{"compound": "Cl1 Fe2 N1", "space_group": "Pna2_1", "method": "r²SCAN+rVV10", "ΔE_f [eV/atom]": -0.34}
{"compound": "Cl4 Pt2 Te1", "space_group": "Pm", "method": "rev-vdW-DF2", "ΔE_f [eV/atom]": -0.46}
{"compound": "Li3 O4 U1", "space_group": "I4/mmm", "method": "DFT-r2SCAN", "ΔE_f [eV/atom]": -2.81}
{"compound": "Co15 La2 Ni2", "space_group": "R-3m", "method": "DFT-r2SCAN", "ΔE_f [eV/atom]": 0.00}
{"compound": "Br2 H1 Y1", "space_group": "P6_3/mmc", "method": "HSE06+D3", "ΔE_f [eV/atom]": -1.75}
{"compound": "Ag2 Cs1 S4 Ta1", "space_group": "I-42m", "method": "r²SCAN+rVV10", "ΔE_f [eV/atom]": -0.84}
{"compound": "Mg1 P2 Sr2", "space_group": "P2_1/c", "method": "r²SCAN+rVV10", "ΔE_f [eV/atom]": -1.23}
{"compound": "B1 Be1 Ti1", "space_group": "P6_3/mmc", "method": "DFT-r2SCAN", "ΔE_f [eV/atom]": -0.59}
{"compound": "Bi3 Br2 O4", "space_group": "Cmmm", "method": "r²SCAN+rVV10", "ΔE_f [eV/atom]": -1.19}
{"compound": "Mg3 S2 Te1", "space_group": "Cmc2_1", "method": "DFT-r2SCAN", "ΔE_f [eV/atom]": -1.44}
{"compound": "Fe2 Mn2 Zn1", "space_group": "P4/nmm", "method": "DFT-r2SCAN", "ΔE_f [eV/atom]": -0.01}
{"compound": "LiSi2B", "space_group": "C2221", "method": "DFT-r2SCAN", "ΔE_f [eV/atom]": -0.08}
{"compound": "Ba2CaOsO6", "space_group": "Fm-3m", "method": "DFT-r2SCAN", "ΔE_f [eV/atom]": -2.54}
{"compound": "Hf1 Ni9 Ti2", "space_group": "R-3m", "method": "DFT-PBE", "ΔE_f [eV/atom]": -0.48}
{"compound": "As1 F1 Fe1 Li1 O4", "space_group": "P-1", "method": "r²SCAN+U", "ΔE_f [eV/atom]": -1.97}
{"compound": "TlAuCl6", "space_group": "F-43m", "method": "DFT-r2SCAN", "ΔE_f [eV/atom]": -0.49}
{"compound": "Na2Ga2As2O", "space_group": "R3m", "method": "DFT-r2SCAN", "ΔE_f [eV/atom]": -0.96}
{"compound": "B6 Zr1", "space_group": "Pm-3m", "method": "DFT-r2SCAN", "ΔE_f [eV/atom]": -0.07}
{"compound": "Ba2CuTcO6", "space_group": "I4/mmm", "method": "DFT-r2SCAN", "ΔE_f [eV/atom]": -2.10}
{"compound": "Ag1 Li1 Mg2", "space_group": "Fm-3m", "method": "DFT-r2SCAN", "ΔE_f [eV/atom]": -0.19}
{"compound": "kesterite Ag2ZnSnTe4", "method": "r²SCAN+rVV10", "ΔE_f [eV/atom]": -0.23}
{"compound": "As4 Br1 Cu1", "space_group": "P-1", "method": "DFT-r2SCAN", "ΔE_f [eV/atom]": -0.14}
{"compound": "In2VI4", "space_group": "Pbam", "method": "DFT-PBE", "ΔE_f [eV/atom]": -0.45}
{"compound": "As2 K4 O7", "space_group": "Cm", "method": "DFT-PBE", "ΔE_f [eV/atom]": -1.62}
{"compound": "F5 Rb1 Ti1", "space_group": "Imma", "method": "DFT-r2SCAN", "ΔE_f [eV/atom]": -3.59}
{"compound": "Cd2 Mg1 O6 W1", "space_group": "R3", "method": "HSEsol", "ΔE_f [eV/atom]": -1.91}
{"compound": "As1 At3 Cd2 Hg1", "space_group": "Pmm2", "method": "r²SCAN+rVV10", "ΔE_f [eV/atom]": -0.31}
{"compound": "CoGeF6", "space_group": "R-3", "method": "DFT-r2SCAN", "ΔE_f [eV/atom]": -2.52}
{"compound": "Al1 Si7", "space_group": "I-42m", "method": "DFT-PBE", "ΔE_f [eV/atom]": 0.12}
{"compound": "BiGeTaO6", "space_group": "P-1", "method": "r²SCAN+rVV10", "ΔE_f [eV/atom]": -2.25}
{"compound": "Nd2Th3O9", "space_group": "I-4m2", "method": "DFT-r2SCAN", "ΔE_f [eV/atom]": -3.94}
{"compound": "F1 Lu1 O1", "space_group": "P4/nmm", "method": "DFT-r2SCAN", "ΔE_f [eV/atom]": -4.02}